ordered ZnS0.5Se0.5 (space group No. 156), -1.5% biaxial strain parallel to (0001)
functional: DFT-PBEsol
lattice strain perpendicular to the (0001) planes: 0.973 %

trigonal cesium antimony bromide (space group No. 164), +2% strain along [1-100], no Poisson relaxation
functional: DFT-PBE
remark: doubtful
smallest first-neighbour distance of cesium: 4.041 angstrom